Simulation summary

compound	system	method	remark	height of the departing fragment above its starting position at 11.8 fs [Å]	height of the departing fragment above its starting position at 23.8 fs [Å]	height of the departing fragment above its starting position at 37.3 fs [Å]	height of the departing fragment above its starting position at 53.8 fs [Å]	height of the departing fragment above its starting position at 70.3 fs [Å]	height of the departing fragment above its starting position at 92.8 fs [Å]
initially bare amorphous InGaZnO4, then modified (added HF: 3.4 per nm²)	recoil ejection of InF from the surface, kick along the outward normal to the group InF as a whole, which has 4 In-O bonds to the surface and whose In lies 1.92 Å below the highest atom, 1.16 nm² cell at 0 K, one trajectory after a recoil of 13.99 eV, the departing fragment being the kicked atoms with any ligands that hung on them, less any that have broken away	r2SCAN molecular dynamics	a learned potential made the glass	0.52	1.01	1.50	2.05	2.50	3.02